Crystal	Case	Method	Remark	Result
amorphous Si3N4, surface groups: 4.3 NH2/nm² + 4.3 NH/nm²	reaction N-H* + WCl5 → N-WCl4* + HCl at a full inhibitor layer of acetylacetone (enol) (bound by Hacac + NH2* → C5H7O2* + NH3; 3.4 per nm²), 1.16 nm² cell, gas at 10 Pa	transition-state theory on rev-vdW-DF2//r²SCAN+rVV10	not checked against measurements; a structure isn't fully relaxed; from a constrained structure, not a true saddle; its edge-sharing tetrahedra may be unusually reactive; one patch of a glass that a learned potential made; other bonds change too; the slab has a lower form; with estimated vibrations	log10 of the rate constant of the reaction from the adsorbed state in s⁻¹ (400 °C) -20.3
amorphous HfO2 with 6.7 OH per nm²	reaction HfCl4 → HfCl3* + Cl*, 1.19 nm² cell, gas at 10 Pa	transition-state theory on HSE06-D3(BJ)//r²SCAN+rVV10	r2SCAN+rVV10 missed its lab check on sticking probabilities; one patch of a glass that a learned potential made	log10 of the rate constant of the reaction from the adsorbed state in s⁻¹ (250 °C) 5.4
methyl-terminated amorphous SiO2 with residual OH (2.8 Si-CH3 and 1.4 OH per nm²), a model of SiOCH	reaction O-H* + RuCpEt(CO)2 → O-Ru(C5H5)(CO)2* + C2H6 (RuCpEt(CO)2 = dicarbonyl(cyclopentadienyl)(ethyl)ruthenium), 1.45 nm² cell, gas at 10 Pa	transition-state theory on HSE06-D3(BJ)//r²SCAN+rVV10	r2SCAN+rVV10 missed its lab check on sticking probabilities; a lower path may exist; one patch of a glass that a learned potential made; the slab may have a lower form; with estimated vibrations	log10 of the rate constant of the reaction from the adsorbed state in s⁻¹ (250 °C) -1.9
2×1-reconstructed Si(100) with both atoms of each dimer terminated by one H apiece	reaction Si-H* + HfCp2Cl2 → Si-Hf(C5H5)Cl2* + CpH (HfCp2Cl2 = dichlorobis(cyclopentadienyl)hafnium), 1.18 nm² cell, gas at 10 Pa	transition-state theory on rev-vdW-DF2//r²SCAN+rVV10	this method missed its lab check on sticking probabilities; with estimated vibrations	log10 of the rate constant of the reaction from the adsorbed state in s⁻¹ (250 °C) -6.9
2×1-reconstructed Ge(100) with both atoms of each dimer terminated by one H apiece	reaction Ge-H* + BCl3 → Ge-BCl2* + HCl, 1.28 nm² cell, gas at 10 Pa	transition-state theory on optB88-vdW//r²SCAN+rVV10	r2SCAN+rVV10 missed its lab check on sticking probabilities; with estimated vibrations	log10 of the rate constant of the reaction from the adsorbed state in s⁻¹ (250 °C) -0.1
clean ruthenium (0001) surface	reaction Hf(MeCp)2Me(OMe) → Hf(MeCp)2(OMe)* + Me* (Hf(MeCp)2Me(OMe) = methoxo(methyl)bis(methylcyclopentadienyl)hafnium) at a full inhibitor layer of butylphosphonic acid (bound by BuPO3H2 → PC4H10O3* + ½ H2; 5.7 per nm²), 1.57 nm² cell, gas at 10 Pa	transition-state theory on rev-vdW-DF2//r²SCAN+rVV10	not checked against measurements; a surface atom is drawn up, over an unknown barrier; from a constrained structure, not a true saddle; the reference layer relaxed to a lower form; the top may be a constrained point on the way into the layer; with estimated vibrations	log10 of the rate constant of the reaction from the adsorbed state in s⁻¹ (250 °C) -57.2
bare W(110)	reaction HfCl4 → HfCl3* + Cl* at a full inhibitor layer of butyltrihydroxysilane (bound by Si(nBu)(OH)3 → SiC4H11O3* + ½ H2; 5.4 per nm²), 1.48 nm² cell, gas at 10 Pa	transition-state theory on rev-vdW-DF2//r²SCAN+rVV10	not checked against measurements; from a constrained structure, not a true saddle; the inhibitors move aside, over an unknown barrier; the top may be a constrained point on the way into the layer; with estimated vibrations	log10 of the rate constant of the reaction from the adsorbed state in s⁻¹ (250 °C) -22.8
amorphous WO3 with an OH density of 4.1 nm⁻², as a model of native W oxide	reaction O-[C3H9Si]* + HfCl4 → O-HfCl3* + [C3H9Si]Cl at a full inhibitor layer of (dimethylamino)trimethylsilane (bound by SiMe3(NMe2) + H* → SiC3H9* + C2H7N; 2.7 per nm²), 1.46 nm² cell, gas at 10 Pa	transition-state theory on ωB97M-V//r²SCAN+rVV10	not checked against measurements; from a constrained structure, not a true saddle; one patch of a glass that a learned potential made; with estimated vibrations	log10 of the rate constant of the reaction from the adsorbed state in s⁻¹ (250 °C) -4.9
amorphous Al2O3 with 7.2 OH per nm²	reaction MoCl5 → MoCl4* + Cl* at a full inhibitor layer of butylphosphonic acid (bound by BuPO3H2 + OH* → PC4H10O3* + H2O; 5.4 per nm²), less one molecule per cell,, 1.11 nm² cell, gas at 10 Pa	transition-state theory on HSE06-D3(BJ)//r²SCAN+rVV10	not checked against measurements; an unconfirmed saddle; one patch of a glass that a learned potential made; the reference layer relaxed to a lower form; the slab has a lower form; with estimated vibrations	log10 of the rate constant of the reaction from the adsorbed state in s⁻¹ (400 °C) -3.7
amorphous MoO3 with 4.1 OH per nm² (a model of molybdenum's native oxide), carrying the product of O-H* + MoO2Cl2 → O-MoO2Cl* + HCl	reaction MoO2Cl* + H2 → MoHOCl(OH)*, 1.46 nm² cell, gas at 10 Pa	transition-state theory on optB88-vdW//r²SCAN+rVV10	not checked against measurements; one patch of a glass that a learned potential made; the precursor's own reaction is doubtful	log10 of the rate constant of the reaction from the adsorbed state in s⁻¹ (250 °C) -5.6
disordered RuO2 layer on Ru(0001), with 3.8 OH per nm² (a model of ruthenium's native oxide)	reaction O-H* + Ru(tmm)(CO)3 → O-Ru(CO)3(tmm·H)* (Ru(tmm)(CO)3 = tricarbonyl(trimethylenemethane)ruthenium) at a full inhibitor layer of butanethiol (bound by BuSH + OH* → C4H9S* + H2O; 3.8 per nm²), less one molecule per cell,, 1.57 nm² cell, gas at 10 Pa	transition-state theory on rev-vdW-DF2//r²SCAN+rVV10	not checked against measurements; a higher saddle may lie on the way; an unconfirmed saddle; its electronic state is in doubt; one patch of a glass that a learned potential made; the reference layer relaxed to a lower form; with estimated vibrations	log10 of the rate constant of the reaction from the adsorbed state in s⁻¹ (250 °C) -5.1
bare TiN(100)	reaction [CH3O]* + Ru(PhEt)(Et-chd) → [CH3O]Ru(PhEt)* + Et-chd (Ru(PhEt)(Et-chd) = (1-ethyl-1,4-cyclohexadiene)(ethylbenzene)ruthenium) at a full inhibitor layer of trimethoxy(propyl)silane (bound by Si(nPr)(OMe)3 → SiC5H13O2* + CH3O*; 1.7 per nm²), less one molecule per cell,, 1.78 nm² cell, gas at 10 Pa	transition-state theory on optB88-vdW//r²SCAN+rVV10	not checked against measurements; a spectator ligand has slipped on or left its metal; from a constrained structure, not a true saddle; with estimated vibrations	log10 of the rate constant of the reaction from the adsorbed state in s⁻¹ (250 °C) -12.5
bare Mo(110)	reaction [C5H4N]* + Mo(cht)(CO)3 → [C5H4N]Mo(cht)(CO)2* + CO (Mo(cht)(CO)3 = tricarbonyl(cycloheptatriene)molybdenum) at a full inhibitor layer of pyridine (bound by pyridine → C5H4N* + ½ H2; 4.6 per nm²), 1.54 nm² cell, gas at 10 Pa	transition-state theory on optB88-vdW//r²SCAN+rVV10	not checked against measurements; a higher saddle may lie on the way; from a constrained structure, not a true saddle; with estimated vibrations	log10 of the rate constant of the reaction from the adsorbed state in s⁻¹ (250 °C) -36.0
a-TiO2 with an OH site density of 4.1 sites/nm²	reaction Ru(tmm)(CO)3 → Ru(tmm)(CO)2* + CO (Ru(tmm)(CO)3 = tricarbonyl(trimethylenemethane)ruthenium) at a full inhibitor layer of aniline (bound by aniline + OH* → C6H6N* + H2O; 2.7 per nm²), less one molecule per cell,, 1.46 nm² cell, gas at 10 Pa	transition-state theory on HSE06-D3(BJ)//r²SCAN+rVV10	not checked against measurements; an unconfirmed saddle; one patch of a glass that a learned potential made; with estimated vibrations	log10 of the rate constant of the reaction from the adsorbed state in s⁻¹ (250 °C) -2.3
hydroxylated m-ZrO2(-111), bridging OH coverage 4.5 nm⁻²	reaction Ru(tmm)(CO)3 → Ru(tmm)(CO)2* + CO (Ru(tmm)(CO)3 = tricarbonyl(trimethylenemethane)ruthenium) at a full inhibitor layer of 3-hexyne (bound by hexyne + H* → C6H11*; 3.0 per nm²), less one molecule per cell,, 1.33 nm² cell, gas at 10 Pa	transition-state theory on HSE06-D3(BJ)//r²SCAN+rVV10	not checked against measurements; an unconfirmed saddle; the reference layer relaxed to a lower form; with estimated vibrations	log10 of the rate constant of the reaction from the adsorbed state in s⁻¹ (250 °C) -6.5